Calculated properties

interstitial Pt in amorphous Si3N4 (mean over cells' lowest sites) was studied in HSE06 on r2SCAN geometries (remark: not checked against measurements; a learned potential made the glass; the guest binds to a flaw of the glass in some cells), where its transition level above valence band (+2/0) equals 1.29 eV.
Within rev-vdW-DF2, a bilayer of HfSSe (S-Hf-Se from the bottom) on GaSe sliding from AbbA BaC to AbbA CbA stacking (sites lettered from the bottom, anions in capitals, strained to a common lattice) (remark: not checked against measurements; sensitive to the choice of valence shells) is found to have an interlayer binding energy (in AbbA CbA stacking) of 17.21 meV/Å², a sliding barrier (out of AbbA CbA stacking) of 20.91 meV per unit cell, a sliding barrier per area (out of AbbA CbA stacking) of 1.738 meV/Å², a sliding barrier (out of AbbA BaC stacking) of 7.52 meV per unit cell and a peak interlayer shear stress (out of AbbA CbA stacking) of 358 MPa.
Within HSE06 on r2SCAN geometries, a Ga atom (bonded to 4 O at 1.82 to 1.91 Å) (the higher in coupling of 2 such) in amorphous Ga-Zn-O with Ga:Zn = 2:1 (defect-free, quenched sample 8) (remark: such values missed their lab check; a learned potential made the glass) is found to have a quadrupole coupling C_Q of ⁷¹Ga of 19.3 MHz.
a wurtzite AlN(0001) film sandwiched between two Pt(111) electrodes under short-circuit boundary conditions (8 cation planes thick, fcc Pt strained to fit the film, abrupt single-domain model, with 1 N added for each outermost cation at its top interface, polarized away from the top interface, planes counted from the interface that the polarization points away from) was studied in r2SCAN+rVV10 (remark: not checked against measurements; an electrode reconstructed), where its mean cation Bader charge in cation plane 1 equals 2.39 e, its mean cation Bader charge in cation plane 2 equals 2.40 e, its mean cation Bader charge in cation plane 3 equals 2.40 e, its mean cation Bader charge in cation plane 4 equals 2.40 e, its mean cation Bader charge in cation plane 5 equals 2.40 e and its mean cation Bader charge in cation plane 6 equals 2.40 e.
Within r2SCAN+rVV10, a surface N atom (bonded to 3 Ga, and to C of the adsorbate; level with the adsorbate-free surface's top heavy atom) beside intact adsorbed RuCp2 on bare (10-10) face of GaN (coverage 1.01 per nm²) (remark: partly dissociated, with a bond stretched by over 18%) is found to have a shortest bond length N-Ga of 1.94 Å, a longest bond length N-Ga of 2.02 Å and a bond length N-C (to the adsorbate) of 1.48 Å.
the aqueous cleavage of the Ge-Ge bond of GeH-Ge at a corner of a ten-atom cage cut from germanium and capped with H, as on a (111) face (a cluster model of germanium) by F⁻ (3 further explicit waters, etchant at 1 mol/L, direct path with no adduct) was studied in r2SCAN-D4/SMD//B3LYP-D4 (remark: this method missed its lab check; the change with temperature is unreliable; ωB97M-V's barriers for Ge and SiGe are far above those from measured etch rates), where its log10 of the Eyring rate per bond in s⁻¹ (80 °C, 1 mol/L of etchant) equals -10.6.
α-In2Se3-structured In2S3 bilayer, face to face through the fourfold sides, AcBbA BcCaB → AcBbA CaAbC sliding (at +2% biaxial strain, sites lettered from the bottom, anions in capitals) was studied in optB86b-vdW (remark: not checked against measurements), where its 2D elastic constant C11 of one layer equals 68.0 N/m and its 2D elastic constant C12 of one layer equals 26.6 N/m.
Within DFT-r2SCAN, the Mn-N pair (Mn on Ir's site and interstitial N) in Ir (iridium) [Fm-3m] (108-site supercell, 3.22 Å apart, sharing 2 host neighbours, N beside 4 Ir) (remark: not checked against measurements) is found to have a binding energy (positive if they attract) of 0.037 eV.
the reaction CH3CH2OH* → CH3CH2O* + H* on Ru(0001) precovered with 1.3 hfac per nm² (1.59 nm² cell, hfac: hexafluoroacetylacetonate) was studied in r2SCAN+rVV10//rev-vdW-DF2 (remark: not checked against measurements), where its reaction energy (each species adsorbed separately) equals -0.51 eV.
Within LAK on r2SCAN geometries, an O atom (bonded to 3 In and 1 Zn; 3.69 Å from the defect) at interstitial H (charge +1; as a hydroxyl; nearest metals In at 2.6 Å, In at 2.6 Å, In at 2.9 Å, In at 3.4 Å and In at 3.5 Å) in amorphous In-Zn-O with In:Zn = 2:1 (remark: such values missed their lab check; a learned potential made the glass) is found to have a quadrupole coupling C_Q of ¹⁷O of -1.39 MHz.
polar orthorhombic (Pca21) HfO2 with Er on 6.25% of the cation sites and compensating vacancies on 1.56% of the O sites ((001) film at -2% biaxial strain, one quasi-random Hf30Er2O63 cell, uniform polarization reversal through the tetragonal structure) was studied in DFT-PBEsol (remark: the same calculation in r2SCAN+rVV10 missed its lab check; real films switch at far lower fields), where its intrinsic coercive field from the path's steepest slope (forward) equals 14.3 MV/cm and its intrinsic coercive field from the path's steepest slope (backward) equals 10.8 MV/cm.
The recoil ejection of SiF2 from the surface of reconstructed amorphous SiO2 with OH, plus 2.8 HF per nm² (kick along the outward normal to the group SiF2 as a whole, which has 2 Si-O bonds to the surface and whose Si lies 3.09 Å below the highest atom, 1.45 nm² cell at 0 K) was studied in PBEsol on r2SCAN geometries (remark: not checked against measurements; a learned potential made the glass), where its frozen-atom removal energy (to take neutral SiF2 far away with every atom frozen) equals 10.28 eV.